First-principles data

formula  space group  case  experiment  functional  remark  result
trigonal Fe2Ti4CN  P-3m1, trigonal  -  -  SevenNet-0 (machine-learned potential)  -  B_0 153 GPa
tetragonal CoSrPO2  P4/mmm, tetragonal  -  -  DFT-LDA  -  magnetization M 0.20 Bohr magnetons per atom
In2GaAlO6  Cm  +1.5% uniaxial strain along [010]  -  HSE06@PBE  -  computed bandgap 3.48 eV
tetragonal Zr2CN  P4/mmm, tetragonal  -  -  PET-MAD-S 1.6 (machine-learned potential)  without LO-TO splitting  highest-frequency Γ mode without LO–TO splitting 476 cm⁻¹
hexagonal MoNbN2  P-6m2, hexagonal  -  -  GGA-PBEsol  -  softest optical mode frequency at q = 0 (negative if unstable) 162.9 cm⁻¹
tetragonal CrB  -  -0.5% strain applied along the [100] axis  -  GGA-PBEsol  -  N(E) within ~0.2 eV of E_F 0.516 states/eV per atom; strain energy E_s 0.340 meV atom⁻¹
rhombohedral In2Co3Te2  R-3m, rhombohedral  spin polarisation off  -  BLYP  doubtful: it includes the strain energy of another functional's geometry  total energy with respect to the ferromagnetically initialised solution 48.42 meV per Co atom
CuV2Se4  Fd-3m  on the lattice of CuCr2Se4  -  HSE03  -  computed bandgap 0.00 eV
Mg3ZnO4  Pm-3m  -  -  r²SCAN  -  computed bandgap 3.02 eV
monoclinic NbTaGe4  P2, monoclinic  -  -  SCAN  doubtful: it includes the strain energy of another functional's geometry  formation enthalpy -0.32 eV atom⁻¹
WSeTe  -  sheet, -1.2% biaxial strain in its plane  -  r²SCAN  -  strain energy E_s 4.023 meV atom⁻¹; average in-plane stress σ_2D (+ tensile, − compressive) -1.638 N/m
AlYO3  P3m1  -  -  BLYP  doubtful: it relaxed to a cell whose proportions differ from the given one's by over 8%  m_e* 0.43 m_0
GaVC2  P63mc  -  -  r2SCAN+rVV10  -  atomic volume 11.9 Å3/atom
tetragonal Nb2TaB2  P4/mbm, tetragonal  under biaxial strain of +4.5% in the (001) plane, other dimensions fixed  -  GGA-PBE  -  N(E) within ~0.2 eV of E_F 0.341 states/eV per atom; strain energy E_s 88.39 meV atom⁻¹; mean in-plane stress σ_∥ (positive = tensile) 22.40 GPa
trigonal LuLaO3  P3m1, trigonal  (0001) in-plane biaxial strain of +2.4%  -  GGA-PBE  -  atomic volume 15.0 Å3/atom
cubic SnGe  F-43m, cubic  (001) in-plane biaxial strain of +1.5%  -  GFN1-xTB (tight binding)  -  softest optical mode frequency at q = 0 (negative if unstable) 223.4 cm⁻¹
AlVSe4  Cmmm  at 5 GPa  -  DFT-LDA  -  N(E) within ~0.2 eV of E_F 0.517 states/eV per atom
tetragonal Ta2CN  P4/mmm, tetragonal  -  -  GGA-PBE  -  N(E) within ~0.2 eV of E_F 0.363 states/eV per atom; mean Fermi velocity ⟨v_F⟩ 9.679 10⁵ m/s
orthorhombic NbScH2  Pmmm, orthorhombic  +2.4% strain applied along the [100] axis  -  GGA-PBE  -  softest optical mode frequency at q = 0 (negative if unstable) 138.3 cm⁻¹
monoclinic Ga5As3Sb2  Cm, monoclinic  (001) in-plane biaxial strain of -1.2%  -  MACE-MPA-0 (machine-learned potential)  -  strain energy E_s 2.018 meV atom⁻¹; mean in-plane stress σ_∥ (positive = tensile) -1.056 GPa
monoclinic NiCo3SiGe  Pm, monoclinic  (010) in-plane biaxial strain of +4.5%  -  GGA-PBE  -  N(E) within ~0.4 eV of E_F 0.917 states/eV per atom; spin polarisation of the electronic states near the Fermi level -33.07 %; largest atomic spin magnetic moment 0.817 μB; strain energy E_s 35.11 meV atom⁻¹; mean in-plane stress σ_∥ (positive = tensile) 10.01 GPa
rhombohedral InScN2  R-3m, rhombohedral  -  -  GGA-PBE  -  atomic volume 12.2 Å3/atom
hexagonal AuCs3Te  P63/mmc, hexagonal  -  -  r²SCAN  -  atomic volume 63.6 Å3/atom
cubic HfSiO4  F-43m, cubic  -  HfSiO4 (amorphous): band gap = 6.0 eV  BLYP  -  computed bandgap 4.76 eV